Simulation summary

RuSi (space group Pm-3m, #221), vanadium diffusing by the vacancy mechanism, on the Si sublattice, in a pair with one Si vacancy
functional: PBEsol on r²SCAN geometries
remark: not checked against measurements; activation energies built on it missed their lab check
maximum saddle-point energy of the dopant-moving jumps, with the lowest dopant–vacancy pair as zero: 3.88 eV

Cu at the Σ7 (321)[-111] symmetric tilt grain boundary in fcc Ir, substituting for Ir, 3.62 solute atoms per nm²
functional: DFT-r2SCAN
min. Cu-Ir interatomic distance, d_min: 2.70 Å
Bader charge on the copper solute: 0.38 e
expansion normal to the boundary relative to the clean boundary: -0.05 Å